DFT results

Hf₅Fe in C2/m, No. 12 by DFT-r2SCAN => electronic density of states near the Fermi level (within about 0.2 eV) 0.974 states/eV per atom
Ca₃MgC₄N₈ in R3̄m, No. 166 by DFT-HSE06 => ΔE_f -0.8 eV atom⁻¹